Computed values

We ran PBEsol on monoclinic ZrO2 [P21/c] (-1.5% uniaxial strain along [010]) and found that its strain energy is 1.870 meV per atom and its σ (uniaxial, tension positive) is -3.271 GPa.
When monoclinic In3GaN3As [Pm, no. 6] (-1.2% axial strain in the [100] direction) is calculated with PET-MAD-S 1.6 (machine-learned potential), the strain energy is 1.265 meV per atom and the σ (uniaxial, tension positive) is -2.033 GPa.
When K2Si2O5 [I41/a] (-1% biaxial strain in the (110) plane) is calculated with PET-OMAD-S (machine-learned potential), the strain energy is 0.632 meV per atom and the average in-plane stress (tensile positive) is -0.542 GPa.
We ran MACE-MPA-0 (machine-learned potential) on LiGdOS [P4/nmm] (+1% biaxial strain in the (001) plane) and found that its strain energy is 1.755 meV per atom and its average in-plane stress (tensile positive) is 1.683 GPa.
We ran PBEsol on rhombohedral In3AlO6 [R3, no. 146] (+1.6% (0001) biaxial strain, out-of-plane dimension fixed) and found that its strain energy is 7.884 meV per atom and its average in-plane stress (tensile positive) is 7.039 GPa.
When orthorhombic Cd2ZnSeTe2 [Imm2, no. 44] (shear strain of +4.5% between the [010] and [001] directions) is calculated with Stillinger-Weber (force field), the strain energy is 5.448 meV per atom and the shear stress component is 1.296 GPa.
We ran PBE+D3(BJ) on In3GaTeSe3 [P3m1] (+1.2% biaxial strain in the (0001) plane) and found that its strain energy is 1.457 meV per atom and its average in-plane stress (tensile positive) is 0.790 GPa.
When rhombohedral Rh2O3 [R-3c, no. 167] (under biaxial strain of +0.8% in the (0001) plane) is calculated with SevenNet-0+D3(BJ) (machine-learned potential), the strain energy is 0.901 meV per atom and the average in-plane stress (tensile positive) is 1.639 GPa.